Task: estimate the ωB97X-D3(BJ) result for the first-order saddle point on the gas-phase ligand-exchange pathway from Rh(C2H5)2Cl + Zn(C2H5)2 to Rh(C2H5)3 + Zn(C2H5)Cl (singlet path).
Answer: d(Zn–Cl) of the forming bond 4.41 Å and MBO of the forming Zn–Cl bond 0.00

Q: What does ωB97X-D3(BJ) give for the product complex of the gas-phase ligand exchange SiCl2(CH2CH3)2 + Zn(C2H5)2 → SiCl(CH2CH3)3 + Zn(C2H5)Cl (singlet)?
A: The separation of the zinc and chlorine atoms between which the reaction forms a bond is 2.14 Å and the MBO(Zn–Cl) for the bond formed during the reaction is 0.92.